formula  case  functional  remark  stable charge across the gap of Si [e]
P on Si's site near the interface of SiO2 on Si(001) (model 3)  1.5 Å into the amorphous SiO2 from interface 2, at a site bonded to 4 O  HISS  one site in one model; shallow levels aren't counted  1
V_O+F near the interface of the Hf0.5Zr0.5O2/SiO2/Si(001) stack  0.1 Å into the amorphous SiO2 from interface 2, the first interface of SiO2 with Hf0.5Zr0.5O2  HSE06  one site in one model; shallow levels aren't counted  1
dangling bond on a Si atom back-bonded to three Si atoms, with Cl added, near the interface between Al2O3 and Si(001)  d = 0.6 Å into Si, interface 2: lower Si(001)/Al2O3  HSE06  one site in one model; shallow levels aren't counted; a lower structure may be missing  0.00
a Si dangling bond (backed by two Si and one O) with P in place of the Si near the interface of HfSiO4 on Si(001)  0.7 Å into the Si from interface 1, the upper (001) face of Si against HfSiO4  HISS  one site in one model; shallow levels aren't counted  0.00
interstitial O near the interface of ZrO2/SiO2 on Si(001)  0.2 Å into the amorphous SiO2 from interface 3, the second interface of SiO2 with ZrO2, bonded to 1 O + 2 Zr at charge 0, bonded to 2 Zr at charge -2  TASK  one site in one model; shallow levels aren't counted; the defect moves or rebonds away from this site; its depth differs with its charge  -2
Si vacancy with 2 added H atoms near the Si4O5N2/Si(001) interface  depth in Si = 1.0 Å, relative to interface 1  r2SCAN  one site in one model; shallow levels aren't counted; includes a wider rearrangement of the stack  0.00